[r2SCAN meta-GGA] Ti2Pd3Pt3 (P63/mmc): absorptive part of the interband relative permittivity at 3 eV = 30, absorptive part of the interband relative permittivity at 5 eV = 7.2
[r2SCAN meta-GGA] LaIn3 (Pm-3m, no. 221): shear modulus μ = 29.4 GPa, E = 74.9 GPa, Poisson ratio (ν) = 0.27, crystallographic density Dx = 7.41 g cm⁻³, modulus of hydrostatic compression = 55.0 GPa, universal anisotropy = 0.03
[r2SCAN meta-GGA] CaCrIn5 (P4/mmm, no. 123): real permittivity ε′ at 633 nm = -12, dielectric loss factor ε″ at 633 nm wavelength = 25
[r2SCAN meta-GGA] Sm3Cu4Ge4 (Immm, no. 71): Ge 4p electron count per atom (filled states) = 3.2, mean energy of the filled germanium 4p states measured from the Fermi level = -2.68 eV
[r2SCAN meta-GGA] Hf2Co2Al (Immm, no. 71): L* (CIELAB colour) = 79, a* value = 2, CIELAB b* = 3, C* value in CIELAB color space = 4
[r2SCAN meta-GGA] W4Cr (I4/m): electric field gradient (EFG) Vzz at tungsten nuclei = 4.06 ×10²¹ V/m², EFG asymmetry parameter η at the W site = 0.72, electric field gradient (EFG) Vzz at chromium nuclei = 0.71 ×10²¹ V/m², EFG asymmetry parameter η at the Cr site = 0.00, absolute value of eQV_zz/h at the chromium nucleus = 2.56 MHz, highest nuclear quadrupole resonance frequency of chromium = 1.28 MHz
[r2SCAN meta-GGA] La3Pd4Ag2 (C2/m, no. 12): elastic tensor component C11 = 88.7 GPa, elastic tensor component C12 = 87.8 GPa, elastic tensor component C13 = 61.0 GPa, elastic tensor component C22 = 114 GPa, elastic tensor component C23 = 61.1 GPa, elastic tensor component C33 = 90.2 GPa
[r2SCAN+rVV10] C12H9BrN4O (P-1): C 2p electron count per atom (filled states) = 2.7, centre of gravity of the occupied C 2p states with respect to the top of the valence band = -5.31 eV, H 1s electron count per atom (filled states) = 0.7, centre of gravity of the occupied H 1s states with respect to the top of the valence band = -6.39 eV, O 2p electron count per atom (filled states) = 4.6, centre of gravity of the occupied O 2p states with respect to the top of the valence band = -3.26 eV
[r2SCAN meta-GGA] Ca3PdAu2Sn3 (P-62m, no. 189): ρ × λ (worst axis) = 18.0 ×10⁻¹⁶ Ω m²
[r2SCAN meta-GGA] Tb(OH)2Cl (P21/m): conduction-band effective mass at 7° from [101] = 0.78 m₀, electron mass parallel to the b-axis = 0.95 m₀, conduction-band effective mass at 11° from [10−1] = 1.9 m₀
[r2SCAN meta-GGA] ordered Mg2IrGe0.5Si0.5 (P-6m2, no. 187): average QTAIM atomic volume of Mg = 6.2 Å3, average QTAIM atomic volume of Ir = 36.2 Å3, average QTAIM atomic volume of Ge = 20.1 Å3, average QTAIM atomic volume of Si = 18.2 Å3
[r2SCAN meta-GGA] TlNbF6 (Fm-3m, no. 225): band gap pressure coefficient = -509 meV/GPa, calculated band gap volume deformation potential = 7.59 eV, calculated dE_g^dir/d ln V = 7.59 eV, modulus of hydrostatic compression = 14.9 GPa